Compound; Space group; System; Theory; Remark; Result
CsSnClBr2; P4/mmm; -; GGA-PBE; -; hole mass (harmonic mean over directions) 0.081 m_e
BiSbTe3; -; freestanding sheet, bilayer, one layer rotated by 180°, Te directly above Te; LDA; -; ionization potential 5.17 eV
In2Al2SbAsP2; Pmm2; 1 + 1 superlattice; GGA-PBEsol; -; "density 4.436 g/cm³; mean distance to the nearest neighbour 2.484 Å; lattice constant a 4.134 Å; lattice constant b 8.366 Å; lattice constant c 5.869 Å; mean distance from As to its 4 nearest neighbours 2.530 Å"
GeBiSbSe4; -; freestanding sheet, bilayer, one layer rotated by 180°, Se directly above Bi; rSCAN; -; density of states within about 0.2 eV of the Fermi level 0.048 states/eV per atom
tungsten disulphide; -; freestanding sheet; GGA-PBE; -; electron affinity 3.76 eV
intermetallic Co2AgCuSn4; P2/m; -; PET-OMat-S (machine-learned potential); -; volume 19.2 Å³/atom
perovskite barium tin oxide; -; -; PBEsol+D3(BJ); doubtful: it includes the strain energy of another functional's geometry; formation energy -2.42 eV/atom
TaCrP2; Imm2; -; GGA-PBE; -; formation energy -0.60 eV/atom
GST-124; -; freestanding sheet; TPSS; -; calculated band gap 0.38 eV
CuAu-ordered Ga2PAs; -; -; GFN1-xTB (tight binding); -; "shear modulus (Hill average) 32.64 GPa; Young's modulus (Hill average) 83.49 GPa; elastic constant C11 112.3 GPa; elastic constant C12 29.84 GPa; elastic constant C13 46.94 GPa; elastic constant C33 94.21 GPa"
La2SbF2Br; P4mm; -; SevenNet-0 (machine-learned potential); doubtful: it relaxed to a cell whose proportions differ from the given one's by over 8%; formation energy -2.61 eV/atom
gold tin antimonide AuSn2Sb2; Pban; periodic 2/2 multilayer; GGA-PBE; -; "density 8.430 g/cm³; mean distance to the nearest neighbour 2.924 Å; lattice constant a 6.543 Å; lattice constant b 6.643 Å; lattice constant c 12.29 Å; mean distance from Sn to its 4 nearest neighbours 2.999 Å"
lead(II) selenide; -; freestanding sheet, untwisted bilayer, Pb facing a hollow of the other layer; rev-vdW-DF2; doubtful; electron affinity 6.02 eV
vanadium(IV) telluride; -; freestanding sheet, bilayer, one layer rotated by 180°, Te over deeper-lying Te; PBE+D3(BJ); -; "density of states within about 0.2 eV of the Fermi level 0.624 states/eV per atom; spin polarisation near the Fermi level -9.20 %; largest spin moment on one atom 0.740 μB; binding energy of the two layers 0.591 J/m²"
Y2Fe2CuNi6Pt; P-6m2; 2 + 2 superlattice; GGA-PBEsol; -; formation energy -0.28 eV/atom
CuAu-ordered AlGaAs2; -; -; GLLB-SC; doubtful; electron effective mass 0.16 m_e
Bi2SSe2; -; freestanding sheet, bilayer, parallel stacking, Se over Se; PBEsol+D3(BJ); -; electron affinity 4.87 eV
NiCoSi2Ge2; P4mm; periodic 1/1 multilayer; AM05; doubtful: it includes the strain energy of another functional's geometry; formation energy -0.34 eV/atom
WB4; Immm; -; GGA-PBE; doubtful: it includes the strain energy of another functional's geometry; formation energy -0.12 eV/atom
ThSiTe; I4/mmm; -; GGA-PBEsol; -; calculated band gap 0.00 eV
Y4AlGaN6; P-3m1; 1 + 1 superlattice; GGA-PBE; -; hole mass (harmonic mean over directions) 0.501 m_e
InGaN2; Cm; -; PET-OMat-S (machine-learned potential); -; volume 13.8 Å³/atom
indium gallium selenide InGaSe2; -; freestanding sheet; HSEsol; -; calculated smallest direct gap 2.425 eV
Bi2Te2Se; -; freestanding sheet; HSE; -; ionization potential 5.75 eV